We ran r²SCAN on the (10-10) surface of W2N (space group P63/mmc) (ending in W2N over W2N) and found that its electron work function is 4.9 eV.
When the (0 1 0) face of InZnZrMg (space group Pmmm) (top layer ZrZn, then MgIn) is calculated with r²SCAN, the electron work function is 3.8 eV.
When the (2 0 1) face of Ga₄Ca₃Ge₂ (space group C2/m) (top layer half a layer of Ca, then Ga) is calculated with r²SCAN, the electron work function is 3.1 eV.
When the (0 0 1) face of Ti₅Te (space group Cmmm) (top layer 3 Ti, then Ti₂Te) is calculated with r²SCAN, the electron work function is 4.1 eV.
When the (1 0 0) face of SnAu₂Gd₂ (space group P4/mbm) (top layer Au, then Gd) is calculated with r²SCAN, the electron work function is 3.8 eV.
We ran r²SCAN on the (101̄0) face of GaMo₂C MAX phase (space group P6₃/mmc) (top layer Ga (out of Mo₂Ga), then 2 Mo (out of Mo₂Ga) and 2 C) and found that its electron work function is 4.2 eV.
When the (0 1 0) face of AuMg₂Sr (space group Cmcm) (top layer Sr, then 2 Mg) is calculated with r²SCAN, the electron work function is 2.5 eV.
We ran r²SCAN on the (101̄1) face of Mn₂Nb Laves phase (top layer NbMn, then Mn) and found that its electron work function is 4.1 eV.
We ran r²SCAN on the (0 1 0) face of Ti₃GeC (space group Cmcm) (top layer 2 Ge, then 2 Ti) and found that its electron work function is 5.1 eV.
We ran r²SCAN on the (1 0 1) face of GaCo₄ (space group I4/m) (top layer Co, then Ga) and found that its electron work function is 4.2 eV.
We ran r²SCAN on the (310) surface of Sr2DyCu2GaO7 (space group Ima2) (ending in Cu over SrO2) and found that its electron work function is 4.1 eV.
When the (0001) surface of Fe3Rh4Zn (space group R-3m) (ending in Rh over Fe and Rh) is calculated with r²SCAN, the electron work function is 4.5 eV.
We ran r²SCAN on the (1 1 0) face of Cu3Au-type Pb₃Na (top layer NaPb, then 2 Pb) and found that its electron work function is 3.2 eV.
We ran r²SCAN on the (10-10) surface of Lu2In (space group P63/mmc) (ending in LuIn over 2 Lu) and found that its electron work function is 3.6 eV.
When the (10-10) surface of Zr3Co2CuAl3 (space group P-62m) (ending in ZrCuAl over Al) is calculated with r²SCAN, the electron work function is 4.4 eV.
We ran r²SCAN on the (100) surface of LaTi2Al20 (space group Fd-3m) (ending in 2 Al over LaAl4) and found that its electron work function is 4.0 eV.
We ran r²SCAN on the (1 3 0) face of AlAu₃Mg₂ (space group Cmmm) (top layer half a layer of Mg₂Al, then Au) and found that its electron work function is 3.7 eV.
When the (101̄1) face of Ti₄SiN₃ (space group P6₃/mmc) (top layer Ti, then N (out of TiN), Si (out of TiSi), Ti (out of TiSi), Ti, Ti, N, N, TiN, TiSi, N, Ti (out of TiSi) and Ti) is calculated with r²SCAN, the electron work function is 3.2 eV.
We ran r²SCAN+rVV10 on the (10-10) surface of La2PtAs2 (space group P63/mmc) (ending in As (out of La2As) over 2 La (out of La2As) and Pt2As2) and found that its electron work function is 3.7 eV.
When the (001) surface of Sc2NiCuGa4 (space group Amm2) (ending in Sc over 2 Ga and Ni) is calculated with r²SCAN, the electron work function is 3.4 eV.
When the (111) surface of Zr2Ga3 (space group Fdd2) (ending in Zr over Ga) is calculated with r²SCAN, the electron work function is 3.7 eV.
When the (0 1 0) face of ZnRh₂V (space group Pmmm) (top layer half a layer of Rh, then Zn) is calculated with r²SCAN, the electron work function is 3.8 eV.
When the (101̄0) face of SnPdYb (space group P6̄2m) (top layer SnPdYb, then Sn) is calculated with r²SCAN, the electron work function is 3.8 eV.
When the (1 1 1) face of AgCu₄Dy (space group F4̄3m) (top layer 3 Cu, then Dy) is calculated with r²SCAN, the electron work function is 4.7 eV.